revTPSS gives Ru₃NbO₈ in C2/m, #12 (+2% biaxial strain in the (001) plane) a density of states within about 0.4 eV of the Fermi level of 0.676 states/eV per atom.
MGGAC predicts that MoCu₂O₄ in Fd-3m, #227 (remark: doubtful) has a hole mass (harmonic mean over directions) of 2.547 m_e.
r2SCAN meta-GGA gives Y₂CN₂O₂ in P6₃/mmc, #194 a lattice constant a of 3.706 Å, a lattice constant c of 16.38 Å, a density of 4.258 g/cm³ and a mean distance to the nearest neighbour of 1.798 Å.
rVV10 predicts that MoSe₂ in C2/m, #12 (+2.25% biaxial strain in the (100) plane) has a volume of 22 Å³ per atom.
r²SCAN+rVV10 predicts that ZnMg₂Te₃ in Immm, #71 has a theoretical band gap of 0.0 eV.
PBE0 predicts that Cd₂Ag₂ScLaP₄ in P3m1, #156 has a theoretical band gap of 1.7 eV.
DFT (PBEsol) gives ordered W₀.₇₅Mo₀.₂₅O₃ in I4mm, #107 (at 6 GPa) (remark: doubtful) a hole mass (harmonic mean over directions) of 1.623 m_e.
DFT-LDA gives Ca2MnO3 in Immm (+2.4% uniaxial strain along [010]) (remark: doubtful) a hole mass (harmonic mean over directions) of 5.988 m_e.
HSE12s predicts that Al₂Zn₂Ti₂Hf in Cm, #8 (Cm order with 70% unlike pairs) has a density of states within about 0.4 eV of the Fermi level of 0.545 states/eV per atom.
mBEEF gives AgErTe₂ in P-42₁m, #113 (remark: doubtful: the run may have ended in a false, metastable or unconverged electronic or spin state) a net moment of 0.7 μB per atom.
DFT (PBEsol) predicts that Pt₃V in P6₃/mmc, #194 (spins alternating (0001) planes) has a density of states within about 0.2 eV of the Fermi level of 1.153 states/eV per atom, a largest spin moment on one atom of 0.594 μB and an energy relative to the ferromagnetic start of 0.50 meV per V atom. As measured, Pt3V (phase not stated) has an ordered moment of 1 μB (for V, 1.7 K, atomically ordered).
SevenNet-l3i5 (machine-learned potential) gives Ir₂Ru₄Sc₃Hf₃ in P4/mmm, #123 a bulk modulus of 195 GPa.
PBEsol+D3(BJ) gives BeCaAsH in P3m1, #156 a mean electron mass of 0.66 electron masses.
PET-OMAD-S+D3(BJ) (machine-learned potential) predicts that Bi₂Sc₂Sb₂S₉ in Cm, #8 has a lowest optical phonon at the zone centre (negative if imaginary) of 49.69 cm⁻¹.
r2SCAN meta-GGA gives TaZrTiSe₆ in P3m1, #156 (remark: doubtful: it includes the strain energy of another functional's geometry) an energy of formation of -1.2 eV per atom.
SevenNet-l3i5 (machine-learned potential) gives Cu₇Ru₃ in Cm, #8 an energy of formation of 0.2 eV per atom.